Simulation summary

Sn$_{4}$SiCGe$_{4}$ (P1), +1% biaxial strain in the (001) plane by GFN1-xTB (tight binding) => E$_{strain}$ 1.663 meV per atom, ⟨σ$_{∥}$⟩ (tension positive) 1.154 GPa
La7YO12 (Pm), -0.8% biaxial strain in the (001) plane by DFT-r2SCAN => E$_{strain}$ 1.530 meV per atom, ⟨σ$_{∥}$⟩ (tension positive) -1.798 GPa
ordered Hf$_{0.125}$Ti$_{0.875}$O$_{2}$ (P1), -2% uniaxial strain along [001] by PET-MAD-S 1.6 (machine-learned potential) => E$_{strain}$ 2.278 meV per atom, longitudinal stress in uniaxial tension (+) or compression (−) -3.183 GPa
Ga$_{4}$Al$_{2}$PSb$_{5}$ (P3m1), +2.25% uniaxial strain along [1-100], other dimensions held by DFT-PBEsol => E$_{strain}$ 3.876 meV per atom, longitudinal stress in uniaxial tension (+) or compression (−) 2.157 GPa
Ti$_{3}$Pt$_{2}$NiSi$_{3}$ (P3m1), +2% uniaxial strain along [11-20] by PET-OMat-S (machine-learned potential) => E$_{strain}$ 3.997 meV per atom, longitudinal stress in uniaxial tension (+) or compression (−) 3.974 GPa
wurtzite-derived Mg$_{2}$PN$_{3}$, +2.4% uniaxial strain along [010], other dimensions held by PET-OMAD-S (machine-learned potential) => E$_{strain}$ 5.189 meV per atom, longitudinal stress in uniaxial tension (+) or compression (−) 6.261 GPa
Ru, -0.75% uniaxial strain along [11-20] by GFN1-xTB (tight binding) => E$_{strain}$ 0.874 meV per atom, longitudinal stress in uniaxial tension (+) or compression (−) -2.876 GPa
C2Cl2FNS (P212121), +3.6% biaxial strain in the (001) plane by PET-MAD-S 1.6+D3(BJ) (machine-learned potential) => E$_{strain}$ 1.932 meV per atom, ⟨σ$_{∥}$⟩ (tension positive) 0.382 GPa
tetrabasic lead sulfate (Pb$_{5}$SO$_{8}$), -1% biaxial strain in the (001) plane by PET-OMAD-S (machine-learned potential) => E$_{strain}$ 0.608 meV per atom, ⟨σ$_{∥}$⟩ (tension positive) -0.569 GPa
TaHf7N4 (P3m1), +0.8% biaxial strain in the (0001) plane by PET-OMat-S (machine-learned potential) => E$_{strain}$ 2.173 meV per atom, ⟨σ$_{∥}$⟩ (tension positive) 2.812 GPa
Cs2PdS2 (Cmc21), -3.6% biaxial strain in the (100) plane by DFT-r2SCAN (remark: doubtful: two programs disagree under PBEsol) => E$_{strain}$ 18.83 meV per atom
MoFe$_{2}$Pt$_{3}$ (P4/mmm), -2.4% biaxial strain in the (001) plane, other dimensions held by MACE-MPA-0 (machine-learned potential) => E$_{strain}$ 30.96 meV per atom, ⟨σ$_{∥}$⟩ (tension positive) -15.16 GPa
MgTi$_{2}$C (R$\bar{3}$m), +5.4% shear strain between [11-20] and [0001] by SevenNet-0 (machine-learned potential) => E$_{strain}$ 3.304 meV per atom, shearing stress (τ) 1.269 GPa
Fe5Co6In (Immm), -1.6% biaxial strain in the (001) plane by MACE-MPA-0 (machine-learned potential) => E$_{strain}$ 7.908 meV per atom, ⟨σ$_{∥}$⟩ (tension positive) -6.715 GPa
BaLa2Nb2O9 (I4/mmm), +1% uniaxial strain along [100] by DFT-PBEsol => E$_{strain}$ 1.061 meV per atom, longitudinal stress in uniaxial tension (+) or compression (−) 2.577 GPa
Y$_{2}$TaNbSn$_{2}$ (P$\bar{4}$m2), +3% shear strain between [110] and [001] by PET-MAD-S 1.6 (machine-learned potential) => E$_{strain}$ 2.811 meV per atom, shearing stress (τ) 1.282 GPa
CdHgOTe (P$\bar{4}$), +1.5% biaxial strain in the (001) plane by DFT-r2SCAN => E$_{strain}$ 0.996 meV per atom, ⟨σ$_{∥}$⟩ (tension positive) 0.445 GPa
NbWSe2Te2 (P3m1), +0.5% biaxial strain in the (0001) plane by rev-vdW-DF2 => E$_{strain}$ 0.529 meV per atom, ⟨σ$_{∥}$⟩ (tension positive) 0.802 GPa
theta-Al2Cu (I4/mcm), -2.4% biaxial strain in the (100) plane by DFT-PBEsol (remark: doubtful) => E$_{strain}$ 12.06 meV per atom
Ga$_{2}$AlAs$_{3}$ (Cmc2$_{1}$), -1.5% uniaxial strain along [100] by DFT-PBEsol => E$_{strain}$ 1.838 meV per atom, longitudinal stress in uniaxial tension (+) or compression (−) -1.696 GPa
Hf$_{4}$N$_{3}$ (C2/m), -3% biaxial strain in the (001) plane by PET-OMAD-S (machine-learned potential) => E$_{strain}$ 29.32 meV per atom, ⟨σ$_{∥}$⟩ (tension positive) -12.84 GPa
ZrMnGe (I4/mmm), +1.5% uniaxial strain along [001] by DFT-PBEsol => E$_{strain}$ 2.197 meV per atom, longitudinal stress in uniaxial tension (+) or compression (−) 3.106 GPa
Ta4Mo3 (C2/m), -1% biaxial strain in the (001) plane by MACE-MPA-0 (machine-learned potential) => E$_{strain}$ 4.492 meV per atom, ⟨σ$_{∥}$⟩ (tension positive) -4.323 GPa
rock-salt InP (Fm-3m), +2.4% uniaxial strain along [110] by PET-OMAD-S (machine-learned potential) => E$_{strain}$ 2.862 meV per atom, longitudinal stress in uniaxial tension (+) or compression (−) 1.883 GPa
NiAuAgIn$_{2}$ (P3m1), -3% uniaxial strain along [11-20] by PET-OMat-S (machine-learned potential) => E$_{strain}$ 1.302 meV per atom, longitudinal stress in uniaxial tension (+) or compression (−) -0.697 GPa
InN, +3% shear strain between [11-20] and [1-100] by DFT-PBEsol => E$_{strain}$ 2.310 meV per atom, shearing stress (τ) 1.604 GPa
BaTi$_{2}$O$_{5}$ (Pnma), +1.5% biaxial strain in the (100) plane by MACE-MPA-0 (machine-learned potential) => E$_{strain}$ 3.020 meV per atom, ⟨σ$_{∥}$⟩ (tension positive) 2.288 GPa
tetragonal LaTeSe₂O (P4/nmm, tetragonal), +2.25% biaxial strain parallel to (001) by DFT-r2SCAN (remark: doubtful) => E$_{strain}$ 12.07 meV per atom
beta-UCdO$_{4}$, +1.6% uniaxial strain along [001] by PET-MAD-S 1.6 (machine-learned potential) => E$_{strain}$ 2.813 meV per atom, longitudinal stress in uniaxial tension (+) or compression (−) 3.961 GPa
α-MoO$_{3}$, +2.4% biaxial strain in the (010) plane, other dimensions held by r²SCAN+rVV10 => E$_{strain}$ 4.222 meV per atom, ⟨σ$_{∥}$⟩ (tension positive) 2.523 GPa
BaRh$_{3}$Zn$_{2}$ (P6/mmm), -3.6% biaxial strain in the (0001) plane, other dimensions held by vdW-DF-C09 => E$_{strain}$ 43.36 meV per atom, ⟨σ$_{∥}$⟩ (tension positive) -12.18 GPa
Cd$_{4}$Mg$_{3}$ZnS$_{2}$Te$_{6}$ (Cm), +3% shear strain between [010] and [100] by PET-OMAD-S (machine-learned potential) => E$_{strain}$ 1.045 meV per atom, shearing stress (τ) 0.355 GPa